Computed values

At the RPBE//r²SCAN+rVV10 level, the removal of one surface atom as MgF2(g) on initially bare MgO(100), after replacing 2.8 O per nm² by 2 F each (1.41 nm² cell) (remark: not checked against measurements; a rebuilt layer, which a real surface needn't reach; an upper bound) shows a removal energy of the most easily removed site found, with surface species providing any ligands of 3.86 eV.

At the r²SCAN+rVV10 level, the removal of one surface atom as SiH2(g) on Si(100)-(2×1) passivated with one H per dimer atom (two per dimer) at an adsorbed HCl coverage of 0.8 per nm² (1.18 nm² cell) (remark: not checked against measurements; a rebuilt layer, which a real surface needn't reach; an upper bound) shows a removal energy of the most easily removed site found, with surface species providing any ligands of 4.85 eV.